Simulation summary

When interstitial fluorine in amorphous indium gallium zinc oxide (In:Ga:Zn = 3:1:1) (site where it relaxes to a fluoride ion in the -1 charge state, d(F–In) = 2.24, 2.34, 2.47 Å, E_F = E_C, μ_F = ½E(F2)) is calculated with r²SCAN (remark: a learned potential made the glass; not checked against measurements; one site in one model), the E^f (q = -1) is -3.10 eV.
We ran r²SCAN+rVV10 on rock salt AlN with Be on 8.33% of the cation sites and Ti on 8.33% of the cation sites (stress-free, one quasi-random Al40Be4Ti4N48 cell) and found that its V per cation is 16.57 Å³.
We ran r²SCAN+rVV10 on Ta(NMe2)5 adsorbed on hydroxylated monoclinic HfO2(001), with 7.6 bridging OH per nm² (coverage 0.95 per nm², intact) (remark: not checked against measurements) and found that its electronic adsorption energy ΔE_ads, exothermic negative is -1.21 eV.
When an oxygen divacancy (Va_{O}–Va_{O}) in zircon-type ZrSiO4 (charge -3, spin 1/2, about C1 symmetry, nucleus: O with 1 Si at 1.62 Å and 2 Zr at 2.11 to 2.28 Å, 2.28 Å from the atom with the most spin) is calculated with HSE06, the site-projected net spin of p character (PAW sphere) is 0.013 electrons.
We ran r²SCAN on an O atom (bonded to 2 Ga and 1 Zn; 3.42 Å from the defect) at an O vacancy (charge 0; the missing O was bonded to 1 Ga and 2 Zn; nearest metals Ga at 1.5 Å, Zn at 1.6 Å, Zn at 2.5 Å, Ga at 3.2 Å and Ga at 3.5 Å) in amorphous Ga-Zn oxide (Ga:Zn = 5:1) (remark: not checked against measurements; a learned potential made the glass; with the core hole its sign may differ) and found that its initial-state contribution to the O 1s binding energy shift from the average over O atoms in the defect-free film is 0.23 eV and its O 1s binding energy shift in the initial-state approximation, relative to the same atom without the defect is -0.16 eV.
When the reaction AlCpI* → AlI* + (Cp)* on Al-terminated NiAl(100) is calculated with RPBE//rev-vdW-DF2 (remark: an adsorbate's ring lies on the surface, and has nearly left its metal; the barrier may be far too high, as the path may not begin at the reactant's lowest pose; further bonds break past the saddle), the activation barrier relative to the adsorbed reactant is 0.41 eV.
We ran HSE06 on a nitrogen–zinc defect pair (N_{O}–Zn_{Ga}) in β-Ga2O3 (space group C2/m) (most favourable atomic arrangement for each defect charge) (remark: the pair may not be bound; the supercell may bias an open shell's anisotropy; not checked against measurements) and found that its slope of defect formation energy vs. (001) biaxial tensile strain, charge state -1, Fermi level at VBM is -133 meV/% and its formation energy change per unit tensile strain under [100] uniaxial stress, q = -1, E_F at the valence band maximum is -28 meV/%.
We ran r²SCAN+rVV10 on the removal of one surface atom as TiF4(g) on fluorinated anatase TiO2(101), with 5.2 terminal F and 5.2 bridging F per nm², after adsorbing 5.2 HF per nm² (simulation cell with a 1.16 nm² cross-section parallel to the surface) (remark: not checked against measurements; a rebuilt layer, which a real surface needn't reach; an upper bound) and found that its energy of removal at the most favourable site found, using surface ligands where any are needed is 4.27 eV.
We ran harmonic transition-state theory on rev-vdW-DF2 on the reaction NH3* → NH2* + H* on Mo(110) precovered with 2.3 acac per nm² (1.75 nm² cell, acac: acetylacetonate) (remark: this method missed its lab check on clean surfaces' barriers; the layer has a lower arrangement that the search missed) and found that its log10(k_1/s⁻¹), forward step, T = 200 °C is 6.2, its log10(k_1/s⁻¹), forward step, T = 300 °C is 7.4 and its log10(k_1/s⁻¹), forward step, T = 400 °C is 8.2.
When a Ga atom (bonded to 4 O at 1.81 to 1.88 Å) (the 3rd highest in coupling of 3 such) in a-InGaZnO4 obtained at a quenching rate of 3 K ps⁻¹ (quenched, defect-free, sample ID 6) is calculated with r²SCAN (remark: such values missed their lab check; a learned potential made the glass), the gallium-71 quadrupolar coupling C_Q is -15.3 MHz and the η_Q is 0.62.
When interstitial H near the Si(111)/Si3N4 interface (5.4 Å from interface 1 in a-Si3N4, bonded to 1 N for q = +1 and to 1 Si for q = -1) is calculated with HSE06 (remark: one site in one model; its depth differs with its charge; this method missed its lab check; includes rebonding), the mass-weighted structural difference between the equilibrium geometries in charge states +1 and -1 is 4.7 amu^½ Å.
We ran ωB97M-V/SMD//B3LYP-D4 with 12 explicit outer waters on the [Ce(C2H5NO2)2(OH)2(H2O)4]²⁺ complex in water (dodecahedral, singlet, ligand bound by 2 carboxyl O, protonated at amine N ×2; ligand, in any protonation state: glycinate) and found that its total outer-water charge (IAO) is 0.22 e.
We ran ωB97M-V/SMD//B3LYP-D4 with 12 explicit outer waters on the [Zr(C2H5O2)(OH)(H2O)5]²⁺ complex in water (capped octahedral, singlet, ligand bound by 1 alcohol O, protonated at alcohol O; ligand, in any protonation state: ethylene glycol) and found that its total outer-water charge (IAO) is 0.47 e.
We ran rev-vdW-DF2 on the band of the umbrella of CH3 bonded to N (one mode per cell) at the reacting site after the step N-Hf(NH2)(NEtMe)2* + NH3 → N-Hf(NH2)2(NEtMe)* + HNEtMe (earlier: Hf(NEtMe)4 binds at N-H and loses NEtMe as HNEtMe, then NH3 replaces the grafted group's NEtMe with NH2, releasing HNEtMe) on NH2/NH-terminated β-Si3N4(0001) (6.0 NH2 nm⁻², 6.0 NH nm⁻²) (cell covering 1.5 square nanometres) (remark: such values missed their lab check in r2SCAN+rVV10; the product may have lower forms) and found that its harmonic vibrational frequency is 1398 cm⁻¹.
We ran harmonic transition-state theory on RPBE//rev-vdW-DF2 on Hf(NH3)I2* → Hf(NH3)I* + I* on Hf/N-terminated HfN(100) (remark: a lower minimum than the products' lies just after the saddle) and found that its log₁₀(k_−1/s⁻¹), reverse step, per site with θ = 1 for each reacting adsorbate, T = 300 °C is 10.5.
We ran HSE06 on interstitial O near the a-Al2O3/a-In3GaZn2O8 interface (2.6 Å deep in a-In3GaZn2O8 from interface 2, 1 O + 1 Zn bonded in charge state +1, 1 Ga + 1 In + 1 Zn bonded in charge state -2) (remark: one site in one model; a metastable level; the glass itself may hold the carrier; its depth differs with its charge; this method missed its lab check; includes rebonding) and found that its mass-weighted structural difference between the equilibrium geometries in charge states 0 and -1 is 14.5 amu^½ Å.
We ran r²SCAN on an O atom (bonded to 1 In and 3 Zn at 1.94 to 2.19 Å) in In-Zn-O in the amorphous phase (In:Zn at. ratio 1:2) (quenched, defect-free, sample ID 6) (remark: such values missed their lab check; a learned potential made the glass) and found that its ¹⁷O NMR quadrupolar coupling parameter C_Q is 2.65 MHz and its η_Q is 0.89.
When an α-In2Se3-type monolayer of In2Se2Te (Se-In-Se-In-Te from the bottom) (the polar form is the one with its fourfold metal below, in the reversed form with its fourfold metal above, on the polar form's lattice) is calculated with r²SCAN+rVV10 (remark: not checked against measurements), the valence band edge relative to the vacuum level above the top surface (at 0.36 of the distance from Γ to M) is -5.284 eV and the zone-center conduction-band minimum (CBM) measured from the upper-surface vacuum level is -3.520 eV.
When the etch step (*CH2)(*O)2SiF + H(g) → (*CH2)(*O)SiHF + *O• (H• breaking the Si-O back bond, from the Si side; CH2 in place of one of the site's O neighbours) on hydroxylated α-cristobalite SiO2(101) (4.9 OH/nm², single silanols) (computational cell spanning 1.63 nm² in the surface plane) is calculated with transition-state theory on HSE06-D3(BJ)//r²SCAN+rVV10 with a ωB97M-V cluster correction (remark: r2SCAN+rVV10 missed its lab check on barriers; a lower path may exist; semilocal DFT tends to lower or remove radicals' barriers; the saddle may be that of another motion), the log10(r/s⁻¹) for barrier crossing per vacant site from the gas at 1 Torr and 25 °C is -33.3, the log10(r/s⁻¹) for barrier crossing per vacant site from the gas at 1 Torr and 250 °C is -16.9 and the log10(r/s⁻¹) for barrier crossing per vacant site from the gas at 1 Torr and 600 °C is -8.2.
When an N dangling bond backed by three Ga, with the N replaced by S, near the Al2O3/GaN(0001) interface (Al2O3/GaN interface 2, nitrogen-polar (000-1) orientation of the GaN, 1.3 Å into the GaN) is calculated with HISS (remark: one site in one model; not checked against measurements), the passivation reaction energy (negative if exothermic) exchanging atoms with orthorhombic S8 and N2 molecules (Fermi level at mid-gap of GaN) is -1.93 eV.
We ran HSE06 on a lead substitutional on aluminum (Pb_{Al}) in monoclinic Al7BN8 (space group Cm) (ordered alloy, Wyckoff position 4b, coordinated by 4 N at an average distance of 1.90 Å) (remark: this method missed its lab check on levels) and found that its emission linewidth at 300 K for hole capture by the 0 charge state is 0.64 eV.
When Zn diffusion in bulk Ir is calculated with r²SCAN (remark: this method missed its lab check), the energy barrier for migration of the pair formed by Zn on an Ir site and an Ir vacancy is 2.48 eV.
We ran HSE06 on r²SCAN geometries on an O atom (bonded to 2 In and 2 Ga; to 1 In and 2 Ga without the defect; 2.73 Å from the defect) at interstitial H (charge -1; as a hydroxyl; nearest metals Ga at 2.5 Å, In at 2.5 Å, In at 2.9 Å, In at 2.9 Å and Ga at 2.9 Å) in amorphous In-Ga oxide (In:Ga = 2:1) (remark: such values missed their lab check; a learned potential made the glass; metals trap two of the electrons, and in HSE06 such forms are almost never as stable as charge +1; includes a lasting rearrangement of the glass) and found that its ¹⁷O NMR quadrupolar coupling parameter C_Q is -2.17 MHz.
We ran binary-encounter-Bethe (BEB) theory on G0W0 levels//ωB97X-D3(BJ) on gaseous BH2(OH) (name: hydroxyborane) (remark: this method missed its lab check) and found that its maximum total ionisation cross section by electron impact is 4.47 Å².